- C (Fd-3m), Si on C's site next to interstitial C, in its lowest form at each charge: HSE change in defect formation energy at -1.5% volumetric strain under hydrostatic deformation, charge state -2, Fermi level at the VBM 852 meV, change in defect formation energy at +1.5% volumetric strain under hydrostatic deformation, charge state -2, Fermi level at the VBM -832 meV, formation energy relative to the unstrained crystal at -2% biaxial strain in the (001) plane, most stable orientation, defect charge -2, Fermi energy at the valence band edge 702 meV, formation energy relative to the unstrained crystal at +2% biaxial strain in the (001) plane, most stable orientation, defect charge -2, Fermi energy at the valence band edge -2928 meV, change in defect formation energy at -1% strain under uniaxial stress along [110] for charge state -2, most favorable orientation, Fermi level at the VBM 92 meV, change in defect formation energy at +1% strain under uniaxial stress along [110] for charge state -2, most favorable orientation, Fermi level at the VBM -815 meV
- orthorhombic hafnium(IV) oxide (Pca2₁), La(Hf)–Hᵢ center, in its lowest form at each charge: HSE (remark: not checked against measurements) change in defect formation energy at -1.5% volumetric strain under hydrostatic deformation, charge state -2, Fermi level at the VBM 345 meV, change in defect formation energy at +1.5% volumetric strain under hydrostatic deformation, charge state -2, Fermi level at the VBM -323 meV, formation enthalpy change of the defect in charge state -2 with -2% equibiaxial strain in the (001) plane, Fermi energy at the valence-band edge 392 meV, formation enthalpy change of the defect in charge state -2 with +2% equibiaxial strain in the (001) plane, Fermi energy at the valence-band edge -406 meV, ΔEf (q = -2, EF = E_VBM) at -1% strain under uniaxial stress along [100] 38 meV, ΔEf (q = -2, EF = E_VBM) at +1% strain under uniaxial stress along [100] -39 meV
- α-quartz silicon(IV) oxide, Hf(Si)–N(O) center, in its lowest form at each charge: HSE (remark: the pair may not be bound; the supercell may bias an open shell's anisotropy; not checked against measurements) change in defect formation energy at -1.5% volumetric strain under hydrostatic deformation, charge state 0 80 meV, change in defect formation energy at +1.5% volumetric strain under hydrostatic deformation, charge state 0 -75 meV, strain-induced shift in formation energy under -2% in-plane biaxial strain on (001), charge state q = 0 212 meV, strain-induced shift in formation energy under +2% in-plane biaxial strain on (001), charge state q = 0 -191 meV, strain-induced shift in formation energy for the lowest-energy defect orientation, uniaxial stress along [100], -1% strain, q = 0 -9 meV, strain-induced shift in formation energy for the lowest-energy defect orientation, uniaxial stress along [100], +1% strain, q = 0 -83 meV
- bcc elemental iron (Im3̄m), Zn(Fe) defect: RPBE (remark: this method missed its lab check) ΔEf at a hydrostatic volume change ΔV/V0 = -1.5% 69 meV, ΔEf at a hydrostatic volume change ΔV/V0 = +1.5% -70 meV, formation energy relative to the unstrained crystal at -2% biaxial strain in the (110) plane 110 meV, formation energy relative to the unstrained crystal at +2% biaxial strain in the (110) plane -98 meV, change in defect formation energy at -1% strain under uniaxial stress along [100] 12 meV, change in defect formation energy at +1% strain under uniaxial stress along [100] -16 meV
- α-Al2O3 (R-3c), Ca on Al's site next to Zn on Al's site, in its lowest form at each charge: HSE (remark: the pair may not be bound; not checked against measurements) change in defect formation energy at -1.5% volumetric strain under hydrostatic deformation, charge state -2, Fermi level at the VBM 482 meV, change in defect formation energy at +1.5% volumetric strain under hydrostatic deformation, charge state -2, Fermi level at the VBM -476 meV, formation enthalpy change of the defect in charge state -2 with -2% equibiaxial strain in the (001) plane, Fermi energy at the valence-band edge 986 meV, formation enthalpy change of the defect in charge state -2 with +2% equibiaxial strain in the (001) plane, Fermi energy at the valence-band edge -1413 meV, change in defect formation energy at -1% strain under uniaxial stress along [100] for charge state -2, most favorable orientation, Fermi level at the VBM 150 meV, change in defect formation energy at +1% strain under uniaxial stress along [100] for charge state -2, most favorable orientation, Fermi level at the VBM -269 meV